Calculated properties

crystal & space group & case & method & result & experiment \\
\hline
HfTiGe2Si2 & C2 & +0.8% uniaxial strain along [001] & DFT (PBE) & DOS near E$_{F}$ (about ±0.2 eV) 0.356 states/eV per atom; E(ε) − E(0) 0.845 meV/atom; axial stress under uniaxial loading (tensile positive) 2.134 GPa & - \\
C & Ia-3, No. 206 & under biaxial strain of -1.2% in the (110) plane & rSCAN & harmonic mean of the directional hole effective masses 0.461 m₀ & unstrained C (diamond, Fd-3m): hole mass 1.1 m_e (300 K) \\
BiAuNCl & R3m, No. 160 & - & rev-vdW-DF2 & heat of formation 0.36 eV/atom & - \\
ordered CuIn$_{0.5}$Ga$_{0.5}$O$_{2}$ & P-3m1, No. 164 & under an applied pressure of 3 GPa & DFT (PBE) & calculated electronic band gap 0.56 eV & - \\